Simulation summary

Q: What does DFT (PBEsol) give for InGa₃BBi₅ in R3m (in the unit cell of InGa₃BSb₅)?
A: The density of states within about 0.2 eV of the Fermi level is 0.119 states/eV per atom.

Task: estimate the DFT (r2SCAN) result for Nb3SbC in Cmcm.
Answer: density of states within about 0.2 eV of the Fermi level 0.522 states/eV per atom